Computed values

Crystal  Space group  System  Method  Remark  Surface energy per unit area [J/m2]
Sc3Hf2ZrN6(010) surface  C2/m  thickness t = 9.5 Å  DFT-HSE06  doubtful: it includes the strain energy of another functional's geometry  3.21
YbNi2B2C(100) surface  I4/mmm  thickness t = 5.2 Å  DFT-HSE06  doubtful: it includes the strain energy of another functional's geometry  1.95
ZnSi2O5(001) surface  Cmcm  thickness t = 14.6 Å  rigid-ion Morse (force field)  -  1.08
Ir(311) surface  -  thickness t = 10.4 Å  HSE03  doubtful: it includes the strain energy of another functional's geometry  3.23
ordered CaMg1.5Zn0.5(10-10) surface  P6_3/mmc  thickness t = 15.9 Å  DFT-HSE06  doubtful: it includes the strain energy of another functional's geometry  0.70
Y6PSe3S2(010) surface  C2/m  thickness t = 17.7 Å  DFT-PBEsol  -  1.07
CrN2(11-20) surface  P-6m2  thickness t = 9.4 Å  PBEsol+U  doubtful: it includes the strain energy of another functional's geometry  1.95
YbNi4P2(001) surface  P4_2/mnm  thickness t = 7.1 Å  DFT-PBEsol  -  2.09